Compound; Space group; System; Theory; Result
trigonal SrBi2O6; #162; (11-20) face, 11.1-Å-thick slab; r2SCAN; "mean NN distance 2.113 Å; separation of the film's two opposite outermost atomic planes 10.35 Å; shortest interatomic contact 1.956 Å"
monoclinic GeSiN2O; #9; (010) face, 5.7-Å-thick slab; PBE; "mean NN distance 1.683 Å; separation of the film's two opposite outermost atomic planes 4.378 Å; shortest interatomic contact 1.627 Å"
PtTe; R-3m; (10-11) surface, 10.1 Å film; PBEsol; "mean NN distance 2.567 Å; separation of the film's two opposite outermost atomic planes 10.60 Å; shortest interatomic contact 2.558 Å"
trigonal GaBN2; #156; (11-20) face, 4.3-Å-thick slab; r2SCAN; "mean NN distance 1.583 Å; separation of the film's two opposite outermost atomic planes 3.107 Å; shortest interatomic contact 1.423 Å"
trigonal NiCo2SiGe; #156; (11-20) face, 3.8-Å-thick slab; PBEsol; "mean NN distance 2.307 Å; separation of the film's two opposite outermost atomic planes 2.310 Å; shortest interatomic contact 2.276 Å"
orthorhombic CuSn4; #68; (110) face, 11.1-Å-thick slab; PBEsol; "mean NN distance 2.656 Å; separation of the film's two opposite outermost atomic planes 10.07 Å; shortest interatomic contact 2.627 Å"
monoclinic Y2C2IBr; #8; sheet, 2 layers thick; PBE+D3(BJ); "mean NN distance 2.210 Å; vertical distance between the top and bottom atoms 16.92 Å; mean layer spacing 10.10 Å"
orthorhombic Si2N2O; #36; (110) face, 14.2-Å-thick slab; r2SCAN; "mean NN distance 1.652 Å; separation of the film's two opposite outermost atomic planes 12.48 Å; shortest interatomic contact 1.596 Å"
orthorhombic SrGa2In2; #44; (010) face, 9.8-Å-thick slab; PBE; "mean NN distance 2.902 Å; separation of the film's two opposite outermost atomic planes 7.941 Å; shortest interatomic contact 2.664 Å"
MoAlB MAB phase; #63; (001) face, 7.7-Å-thick slab; PBEsol; "mean NN distance 2.141 Å; separation of the film's two opposite outermost atomic planes 6.422 Å; shortest interatomic contact 1.744 Å"
monoclinic TaSb2; #12; (001) face, 7.1-Å-thick slab; PBEsol; "mean NN distance 2.805 Å; separation of the film's two opposite outermost atomic planes 5.446 Å; shortest interatomic contact 2.788 Å"
B2 MgRh; -; (110) face, 6.5-Å-thick slab; PBEsol; "mean NN distance 2.627 Å; separation of the film's two opposite outermost atomic planes 4.501 Å; shortest interatomic contact 2.580 Å"
trigonal In2AlAs3; #156; (11-20) face, 4.3-Å-thick slab; PBE; "mean NN distance 2.526 Å; separation of the film's two opposite outermost atomic planes 2.847 Å; shortest interatomic contact 2.425 Å"
D019 MoCo3; -; (10-10) face, 13.3-Å-thick slab; PBE; "mean NN distance 2.467 Å; separation of the film's two opposite outermost atomic planes 11.55 Å; shortest interatomic contact 2.427 Å"
orthorhombic Pt2GeSi; #31; (100) face, 5.5-Å-thick slab; PBE; "mean NN distance 2.427 Å; separation of the film's two opposite outermost atomic planes 3.831 Å; shortest interatomic contact 2.387 Å"
InGaSe2; P-3m1; sheet, 4 layers; PBE+D3(BJ); "mean NN distance 2.572 Å; vertical distance between the top and bottom atoms 29.65 Å; mean layer spacing 8.214 Å"
alpha-quartz-type BeF2; -; (0001) face, 12.2-Å-thick slab; r2SCAN; "mean NN distance 1.512 Å; separation of the film's two opposite outermost atomic planes 11.23 Å; shortest interatomic contact 1.401 Å"
rhombohedral CuAlPBr; #160; sheet, 2 layers thick; rev-vdW-DF2; "mean NN distance 2.368 Å; vertical distance between the top and bottom atoms 10.65 Å; mean layer spacing 6.780 Å"
tetragonal BaFe2PAs; #107; (100) face, 3.8-Å-thick slab; PBEsol; "mean NN distance 2.420 Å; separation of the film's two opposite outermost atomic planes 3.953 Å; shortest interatomic contact 2.168 Å"
trigonal Cd2SeTe; #156; (11-20) face, 6.8-Å-thick slab; PBE; "mean NN distance 2.674 Å; separation of the film's two opposite outermost atomic planes 5.056 Å; shortest interatomic contact 2.600 Å"
hexagonal AgMg3; #194; (0001) face, 12.2-Å-thick slab; PBEsol; "mean NN distance 2.943 Å; separation of the film's two opposite outermost atomic planes 9.973 Å; shortest interatomic contact 2.851 Å"
rhombohedral Zr2CN; #166; (11-20) face, 9.8-Å-thick slab; r2SCAN; "mean NN distance 2.226 Å; separation of the film's two opposite outermost atomic planes 8.155 Å; shortest interatomic contact 2.169 Å"
tetragonal LaOBiTe2; #129; (110) face, 4.2-Å-thick slab; r2SCAN; "mean NN distance 2.605 Å; separation of the film's two opposite outermost atomic planes 5.346 Å; shortest interatomic contact 2.244 Å"
rhombohedral Al4P3Sb; #160; (11-20) face, 8.0-Å-thick slab; PBEsol; "mean NN distance 2.377 Å; separation of the film's two opposite outermost atomic planes 7.341 Å; shortest interatomic contact 2.322 Å"
hexagonal NaGeN; #186; (11-20) face, 4.7-Å-thick slab; PBE; "mean NN distance 2.027 Å; separation of the film's two opposite outermost atomic planes 4.418 Å; shortest interatomic contact 1.823 Å"
tetragonal TiNbC2; #123; (110) face, 8.8-Å-thick slab; PBEsol; "mean NN distance 2.117 Å; separation of the film's two opposite outermost atomic planes 6.667 Å; shortest interatomic contact 2.042 Å"
cubic LiAg2Cd; #225; (110) face, 4.6-Å-thick slab; PBEsol; "mean NN distance 2.802 Å; separation of the film's two opposite outermost atomic planes 3.074 Å; shortest interatomic contact 2.799 Å"
rhombohedral Bi2Te2S; #166; sheet, 2 layers thick; PBE+D3(BJ); "mean NN distance 3.009 Å; vertical distance between the top and bottom atoms 16.89 Å; mean layer spacing 9.847 Å"
tetragonal MgPbO2; #129; (100) face, 8.0-Å-thick slab; PBEsol; "mean NN distance 2.108 Å; separation of the film's two opposite outermost atomic planes 5.958 Å; shortest interatomic contact 1.983 Å"
monoclinic HfZrS4; #12; sheet, 2 layers thick; PBE+D3(BJ); "mean NN distance 2.545 Å; vertical distance between the top and bottom atoms 8.688 Å; mean layer spacing 5.767 Å"
trigonal CoNiCu; #156; (11-20) face, 6.3-Å-thick slab; PBE; "mean NN distance 2.402 Å; separation of the film's two opposite outermost atomic planes 5.010 Å; shortest interatomic contact 2.324 Å"
monoclinic Sn3Ge5S3Se5; #6; sheet, 1L; rev-vdW-DF2; "mean NN distance 2.559 Å; vertical distance between the top and bottom atoms 8.405 Å; cell parameter a 3.953 Å; b lattice parameter 8.713 Å"